DFT results

Calculations on La<sub>2</sub>Ni<sub>3</sub>(001) [Cmce] (top layer a half layer of Ni, then La) with r²SCAN yield a specific surface energy of 1.2 J m-2.

Calculations on N<sub>O</sub> in AuAsO<sub>4</sub> [C2/c] (8f site at (0.02, 0.23, 0.07)) with r2SCAN with HSE06 band edges yield a trap level E<sub>t</sub> − E<sub>v</sub> (0/+1) of 0.65 eV, a donor ionization energy (0/+1) of 3.07 eV, an acceptor ionization energy (-1/0) of 2.77 eV and a trap depth E<sub>c</sub> − E<sub>t</sub> (-1/0) of 0.95 eV.

With HSE, we obtain for indium(II) sulfide (InS) [R3m] a calculated monolayer band gap of 2.76 eV.

With r2SCAN with HSE06 band edges, we obtain for Vac<sub>Sr</sub> in SrAgP [P6<sub>3</sub>/mmc] an acceptor ionization energy (-1/0) of 0.01 eV, a trap depth E<sub>c</sub> − E<sub>t</sub> (-1/0) of 0.88 eV, a trap level E<sub>t</sub> − E<sub>v</sub> (-2/-1) of 0.02 eV and a trap depth E<sub>c</sub> − E<sub>t</sub> (-2/-1) of 0.86 eV.

With r2SCAN with HSE06 band edges, we obtain for Si on Ga's site in β-Ga2Se3 [Cc] (site 4a at 0 0.09 0) (remark: further charges may be stable) a trap level E<sub>t</sub> − E<sub>v</sub> (-1/+1) of 1.79 eV and a trap depth E<sub>c</sub> − E<sub>t</sub> (-1/+1) of 0.32 eV.

Calculations on SrMo<sub>3</sub>O<sub>6</sub>(PO<sub>4</sub>)<sub>2</sub>(100) [P2<sub>1</sub>/m] (top layer Sr, then O) with r2SCAN+U yield a local magnetic moment of the topmost Mo atoms of 0.41 μ_B.

With HSE, we obtain for Al on Si's site next to a vacancy of O in Si2N2O [Cmc21] (remark: at or just beyond a band edge in HSE06) a trap level E<sub>t</sub> − E<sub>v</sub> (-2/-1) of 6.75 eV and a trap depth E<sub>c</sub> − E<sub>t</sub> (-2/-1) of -0.14 eV.

With r2SCAN with HSE06 band edges, we obtain for interstitial Co in B-Ta2O5 [C2/c] (remark: further charges may be stable) a trap level E<sub>t</sub> − E<sub>v</sub> (+3/+4) of 0.88 eV, a trap depth E<sub>c</sub> − E<sub>t</sub> (+3/+4) of 3.82 eV, a trap level E<sub>t</sub> − E<sub>v</sub> (+2/+3) of 2.19 eV, a trap depth E<sub>c</sub> − E<sub>t</sub> (+2/+3) of 2.50 eV, a trap level E<sub>t</sub> − E<sub>v</sub> (+1/+2) of 3.19 eV and a trap depth E<sub>c</sub> − E<sub>t</sub> (+1/+2) of 1.50 eV.